Crystal; System; Theory; Remark; Result
non-crystalline Ga-Zn oxide of metal composition Ga:Zn = 5:1; "O atom (bonded to 2 Ga and 1 Zn; 3.04 Å from the defect) at interstitial H (charge -1; as a hydroxyl; nearest metals Ga at 2.4 Å, Zn at 2.5 Å, Zn at 2.5 Å, Ga at 2.6 Å and Ga at 2.7 Å)"; LAK on r2SCAN geometries; "such values missed their lab check; a learned potential made the glass; metals trap two of the electrons; includes a lasting rearrangement of the glass"; electric quadrupole coupling constant C_Q of the O-17 nucleus 4.62 MHz
non-crystalline Ga-Zn oxide of metal composition Ga:Zn = 1:1; "O atom (bonded to 2 Ga and 1 Zn; 3.31 Å from the defect) at an O vacancy (charge +2; the missing O was bonded to 2 Ga and 1 Zn; nearest metals Ga at 2.0 Å, Ga at 2.1 Å, Zn at 2.5 Å, Ga at 3.3 Å and Ga at 3.4 Å)"; LAK on r2SCAN geometries; "such values missed their lab check; a learned potential made the glass"; electric quadrupole coupling constant C_Q of the O-17 nucleus 4.64 MHz
non-crystalline In-Zn oxide of metal composition In:Zn = 2:1; "O atom (bonded to 4 In; 3.51 Å from the defect) at interstitial H (charge +1; as a hydroxyl; nearest metals Zn at 2.4 Å, In at 2.6 Å, Zn at 2.8 Å, In at 2.9 Å and In at 2.9 Å)"; LAK on r2SCAN geometries; "such values missed their lab check; a learned potential made the glass"; electric quadrupole coupling constant C_Q of the O-17 nucleus -1.86 MHz
amorphous multicomponent oxide with In, Ga and Zn cations in a mole ratio of 1:4:1; "O atom (bonded to 2 In and 1 Ga; 3.94 Å from the defect) at an O vacancy holding two H (charge 0; as two H on metals; the missing O was bonded to 1 In, 1 Ga and 1 Zn; nearest metals Zn at 2.1 Å, Ga at 2.2 Å, In at 2.6 Å, Ga at 2.8 Å and Zn at 3.1 Å)"; HSE06 on r2SCAN geometries; "such values missed their lab check; a learned potential made the glass"; electric quadrupole coupling constant C_Q of the O-17 nucleus 5.82 MHz
amorphous multicomponent oxide with In, Ga and Zn cations in a mole ratio of 1:2:1; "O atom (bonded to 1 In and 2 Ga; 3.18 Å from the defect) at an O vacancy with one H 2.4 Å away (charge -1; as H on metal; the missing O was bonded to 3 Ga; the metals nearest to the vacant site are Ga at 1.4 Å, Zn at 2.0 Å, Ga at 2.3 Å, Zn at 3.0 Å and Ga at 3.2 Å)"; r²SCAN; "such values missed their lab check; a learned potential made the glass; metals trap two of the electrons, and in HSE06 such forms are almost never as stable as charge +1"; "electric quadrupole coupling constant C_Q of the O-17 nucleus 3.50 MHz; quadrupole asymmetry parameter η 0.70"
amorphous multicomponent oxide with In, Ga and Zn cations in a mole ratio of 2:3:1; "O atom (bonded to 2 In and 1 Ga; 2.51 Å from the defect) at an O vacancy (charge +2; the missing O was bonded to 3 In and 1 Ga; nearest metals In at 2.4 Å, In at 2.4 Å, In at 2.5 Å, Ga at 2.6 Å and Ga at 2.6 Å)"; r²SCAN; "such values missed their lab check; a learned potential made the glass; includes a lasting rearrangement of the glass"; "electric quadrupole coupling constant C_Q of the O-17 nucleus 4.96 MHz; quadrupole asymmetry parameter η 0.37"
amorphous In-Zn oxide (In:Zn = 5:1); "O atom (bonded to 3 In and 1 Zn; 3.82 Å from the defect) at two interstitial H from a split H2 (charge 0; as one H on metal and a hydroxyl; the metals nearest to either H are In at 1.8 Å, Zn at 2.3 Å, Zn at 2.4 Å, In at 2.8 Å and In at 2.8 Å)"; HSE06 on r2SCAN geometries; "such values missed their lab check; a learned potential made the glass"; electric quadrupole coupling constant C_Q of the O-17 nucleus -2.93 MHz
amorphous In-Ga oxide (In:Ga = 1:2); "O atom (bonded to 3 In; 3.90 Å from the defect) at interstitial H (charge +1; as a hydroxyl; nearest metals Ga at 2.4 Å, Ga at 2.5 Å, In at 2.6 Å, Ga at 2.9 Å and In at 3.3 Å)"; LAK on r2SCAN geometries; "such values missed their lab check; a learned potential made the glass; includes a lasting rearrangement of the glass"; electric quadrupole coupling constant C_Q of the O-17 nucleus 5.16 MHz
non-crystalline Ga-Zn oxide of metal composition Ga:Zn = 2:1; "O atom (bonded to 2 Ga and 1 Zn; 2.16 Å from the defect) at an O vacancy with one H 3.6 Å away (charge -1; as H on metal; the missing O was bonded to 2 Ga and 1 Zn; the metals nearest to the vacant site are Ga at 1.5 Å, Ga at 1.6 Å, Zn at 2.1 Å, Ga at 3.2 Å and Ga at 3.2 Å)"; r²SCAN; "such values missed their lab check; a learned potential made the glass; metals trap two of the electrons; includes a lasting rearrangement of the glass; the sign means little, as η is near 1"; "electric quadrupole coupling constant C_Q of the O-17 nucleus -3.84 MHz; quadrupole asymmetry parameter η 0.99"
non-crystalline In-Zn oxide of metal composition In:Zn = 1:3; "O atom (bonded to 2 In and 2 Zn; 4.00 Å from the defect) at interstitial H (charge -1; as H on metal; nearest metals Zn at 1.6 Å, In at 1.9 Å, Zn at 2.7 Å, Zn at 3.0 Å and Zn at 3.1 Å)"; r²SCAN; "such values missed their lab check; a learned potential made the glass; usually not the lowest form at this charge"; "electric quadrupole coupling constant C_Q of the O-17 nucleus 3.58 MHz; quadrupole asymmetry parameter η 0.20"
amorphous multicomponent oxide with In, Ga and Zn cations in a mole ratio of 1:3:2; "O atom (bonded to 2 Ga and 1 Zn; to 2 Ga and 2 Zn without the defect; 2.27 Å from the defect) at an O vacancy holding two H (charge +2; as one H on metal and a hydroxyl; the missing O was bonded to 2 Ga and 2 Zn; nearest metals Zn at 1.5 Å, Ga at 1.9 Å, Zn at 2.2 Å, Ga at 2.3 Å and Ga at 3.3 Å)"; r²SCAN; "such values missed their lab check; a learned potential made the glass; the sign means little, as η is near 1"; "electric quadrupole coupling constant C_Q of the O-17 nucleus 5.02 MHz; quadrupole asymmetry parameter η 0.95"
amorphous In-Ga oxide (In:Ga = 1:5); O atom (bonded to 3 Ga at 1.83 to 1.90 Å), defect-free, quenched sample 4; r2SCAN with semicore states; "such values missed their lab check; a learned potential made the glass"; electric quadrupole coupling constant C_Q of the O-17 nucleus 5.92 MHz